Computed values

[HISS] Zr3Pd3PtAs4 in Cm (remark: doubtful: it includes the strain energy of another functional's geometry): ΔE_mix vs. I-42m Zr3Pt4As4 and I-42m Zr3Pd4As4 = -0.682 meV atom⁻¹